Computed values

formula & symmetry & theory & shear modulus G [GPa] & Young's modulus [GPa] \\
\hline
Zn$_{2}$SiS$_{2}$ & Pmn2$_{1}$ & DFT-r2SCAN & 41 & 104 \\
Zn$_{4}$Au$_{3}$Rb$_{3}$ & P$\bar{3}$m1 & DFT (LDA) & 11 & 30 \\
GaCu$_{2}$BS$_{4}$ & Pna2$_{1}$ & DFT-r2SCAN & 51 & 130 \\
Ni$_{7}$Fe$_{3}$Gd$_{2}$ & C2/m & DFT-r2SCAN & 64 & 167 \\
Bi$_{6}$Ba$_{5}$O$_{18}$ & P1 & DFT-r2SCAN & 52 & 131 \\
AlCr$_{2}$B$_{2}$ & Cmmm & DFT-PBEsol & 190 & 452 \\
VNb$_{2}$O$_{4}$ & Pnnm & r2SCAN+U & 120 & 295 \\
Zr$_{2}$CN & P6$_{3}$/mmc & DFT-PBEsol & 178 & 432 \\
OsTe$_{2}$ & Pnma & DFT-r2SCAN & 73 & 183 \\
V7SbO20 & P4/n & r2SCAN+rVV10 & 42 & 99 \\
NbOCl & R3m & r2SCAN+rVV10 & 45 & 112 \\
Be$_{5}$HgI$_{12}$ & C2 & DFT-r2SCAN & 5 & 13 \\
PdBiPr$_{4}$Se$_{3}$ & Amm2 & r2SCAN+rVV10 & 29 & 78 \\
Hf$_{2}$PtCaO$_{6}$ & Cmmm & DFT-r2SCAN & 76 & 200 \\
Na3Au2InO4 & I222 & DFT-r2SCAN & 19 & 49 \\
Ba4Mo6O19 & I23 & DFT-r2SCAN & 48 & 127 \\
Al$_{2}$SiSe & I$\bar{4}$2d & DFT-r2SCAN & 36 & 91 \\
SnSb2Te & R3m & r2SCAN+rVV10 & 24 & 57 \\
FeGaBP3O12 & P63 & r2SCAN+U & 49 & 121 \\
NaCa2GdFe4Ti8O24 & Pmm2 & r2SCAN+U & 101 & 257 \\
ZnSiBi2 & I-42d & r2SCAN+rVV10 & 25 & 64 \\
GaGe$_{2}$Si$_{2}$As & P3m1 & DFT-r2SCAN & 58 & 140 \\
CdSb2I2 & R-3m & r2SCAN+D4 & 10 & 25 \\
Lu$_{4}$GeAs$_{3}$ & Pm$\bar{3}$m & DFT-r2SCAN & 53 & 130 \\